Q: What does ωB97X-D3(BJ) give for the gas-phase oxidative addition Rh(hfac)(CO)₂ + CH₄ → RhH(hfac)(CH₃)(CO)₂, hfac = 1,1,1,5,5,5-hexafluoropentane-2,4-dionate (hfac: hexafluoroacetylacetonate)?
A: The carbon–hydrogen distance across the broken bond in the product is 2.47 Å, the Mayer bond order (MBO) of the cleaved C–H bond in the product is 0.04, the Rh-C distance in the product (new bond) is 2.06 Å, the Mayer bond index for the Rh-C bond formed in the product is 0.94, the Rh-H distance in the product (new bond) is 1.53 Å and the Mayer bond index for the Rh-H bond formed in the product is 0.90.

Task: estimate the ωB97X-D3(BJ) result for the transition state of the gas-phase abstraction Co(EtCp)2 + CH3 → Co(cyclo[C(CH2CH2)CHCHCHCH])(EtCp) + CH4 (on the triplet surface).
Answer: length of the C-H bond being cleaved 1.32 Å, Mayer bond order for the C-H bond being cleaved 0.53, interatomic distance R(C-H) of the incipient bond 1.37 Å and BO_Mayer(C–H) of the forming bond 0.53

Task: estimate the ωB97X-D3(BJ) result for the reactant complex of the gas-phase abstraction Ru(CH3)Cp(CO)2 + O → Ru(CH2)Cp(CO)2 + OH (triplet).
Answer: length of the C–H bond that is cleaved in the reaction 1.10 Å, MBO(C–H) for the bond broken during the reaction 0.95, O–H distance (bond formed in the reaction) 2.26 Å and Mayer bond order of the O–H bond formed in the reaction 0.00

Task: estimate the ωB97X-D3(BJ) result for the gas-phase abstraction Rh(EtCp)(cod) + CH3 → Rh(cyclo[C(CH2CH2)CHCHCHCH])(cod) + CH4 (cod: 1,5-cyclooctadiene).
Answer: r(C–H) of the reacting bond in the first reactant 1.10 Å, Mayer bond order of the reacting C-H bond in the first reactant 0.97, Hirshfeld charge q_Rh in reactant 1 0.35 e and Hirshfeld partial charge on C at the reaction center of the first reactant -0.12 e

Task: estimate the ωB97X-D3(BJ) result for the gas-phase abstraction step Cu(iPr-AMD) + NH₂ → Cu(CH₃CH(CH₃)NC(CH₃)NC(CH₃)CH₃) + NH₃ (iPr-amd: N,N'-diisopropylacetamidinate).
Answer: r(C–H) of the reacting bond in the first reactant 1.11 Å, Mayer bond order of the reacting C-H bond in the first reactant 0.90, Hirshfeld charge q_Cu in reactant 1 0.36 e and Hirshfeld partial charge on C at the reaction center of the first reactant -0.01 e

Task: estimate the ωB97X-D3(BJ) result for the gas-phase abstraction Ni(dmap)2 + CH₃ → Ni(CH₃N(CH₃)CH₂C(CH₃)O)(dmap) + CH₄ (dmap: 1-dimethylamino-2-propoxide).
Answer: r(C–H) of the reacting bond in the first reactant 1.12 Å, Mayer bond order of the reacting C-H bond in the first reactant 0.91, Hirshfeld charge q_Ni in reactant 1 0.17 e and Hirshfeld partial charge on C at the reaction center of the first reactant 0.00 e

Q: What does ωB97X-D3(BJ) give for the gas-phase abstraction reaction of Nb(CH₃O)₅ with NH₂ to give Nb(CH₃O)₄(HCHO) and NH₃?
A: The r(C–H) of the reacting bond in the first reactant is 1.10 Å, the Mayer bond order of the reacting C-H bond in the first reactant is 0.96, the Hirshfeld charge q_Nb in reactant 1 is 1.00 e and the Hirshfeld partial charge on C at the reaction center of the first reactant is -0.03 e.

Q: What does ωB97X-D3(BJ) give for the reactant complex of the gas-phase abstraction Pt(CH3)2(cod) + O → Pt(CH2)(CH3)(cod) + OH (triplet; cod: 1,5-cyclooctadiene)?
A: The length of the C–H bond that is cleaved in the reaction is 1.10 Å, the MBO(C–H) for the bond broken during the reaction is 0.94, the O–H distance (bond formed in the reaction) is 2.74 Å and the Mayer bond order of the O–H bond formed in the reaction is 0.00.

Task: estimate the ωB97X-D3(BJ) result for the transition state of the gas-phase abstraction Ru(cymene)(tmm) + CH3 → Ru(cyclo[C(CH(CH3)2)CHCHC(CH2)CHCH])(tmm) + CH4 (doublet path; cymene: p-cymene, tmm: trimethylenemethane).
Answer: length of the C-H bond being cleaved 1.31 Å, Mayer bond order for the C-H bond being cleaved 0.54, interatomic distance R(C-H) of the incipient bond 1.38 Å and BO_Mayer(C–H) of the forming bond 0.51

Task: estimate the ωB97X-D3(BJ) result for the gas-phase abstraction Sc(Me-amd)3 + OH → Sc(CH3NC(CH2)NCH3)(Me-amd)2 + H2O (Me-amd: N,N'-dimethylacetamidinate).
Answer: r(C–H) of the reacting bond in the first reactant 1.10 Å, Mayer bond order of the reacting C-H bond in the first reactant 0.94, Hirshfeld charge q_Sc in reactant 1 0.50 e and Hirshfeld partial charge on C at the reaction center of the first reactant -0.10 e

Q: What does ωB97X-D3(BJ) give for the transition state of the gas-phase abstraction Sn(N(CH3)2)4 + CH3 → Sn(CH3NCH2)(N(CH3)2)3 + CH4 (doublet-state reaction)?
A: The length of the C-H bond being cleaved is 1.27 Å, the Mayer bond order for the C-H bond being cleaved is 0.61, the interatomic distance R(C-H) of the incipient bond is 1.48 Å and the BO_Mayer(C–H) of the forming bond is 0.43.

Task: estimate the ωB97X-D3(BJ) result for the transition state of the gas-phase abstraction Pt(MeCp)(CH3)3 + CF3 → Pt(MeCp)(CH2)(CH3)2 + CHF3 (doublet-state reaction).
Answer: length of the C-H bond being cleaved 1.28 Å, Mayer bond order for the C-H bond being cleaved 0.64, interatomic distance R(C-H) of the incipient bond 1.44 Å and BO_Mayer(C–H) of the forming bond 0.41